Computed values

A two-dimensional structure of HfSTe (two layers, parallel, Te over Hf) was studied in LDA (remark: doubtful), where its vacuum work function equals 5.04 eV.
Within r2SCAN, Mg₂SeS (space group #123) (3 + 3 superlattice) is found to have a mean atomic volume of 19.0 Å³ per atom.
Within PBEsol, Ga₄P₂AsSb (space group #8) is found to have a mean atomic volume of 22.7 Å³ per atom.
Within PBEsol, LiAg2Ge (space group Fm-3m) is found to have a density of states N(E) averaged over approximately EF ± 0.4 eV of 0.238 states/eV per atom.
Within PBEsol, GaAlB₂P₄ (space group #156) (1 + 1 superlattice) is found to have a ρ_calc of 3.208 g/cm3, a nearest-neighbor distance averaged over all atoms of 2.077 Å, a lattice parameter along the a axis of 3.488 Å, a unit cell dimension c of 11.90 Å, a Ga–neighbour distance averaged over the 4 closest atoms of 2.268 Å and an Al–neighbour distance averaged over the 4 closest atoms of 2.290 Å.
Within r²SCAN+rVV10, a two-dimensional structure of tungsten disulfide (two layers, parallel, S over W) (remark: doubtful) is found to have an IP of 5.47 eV.
SnHfLaKO₆ (space group #99) (1 + 1 superlattice) was studied in PBE, where its computed band gap equals 2.94 eV.
Within PBE+D3(BJ), a two-dimensional structure of platinum disulfide (two layers, parallel, S over S) is found to have an IP of 6.01 eV.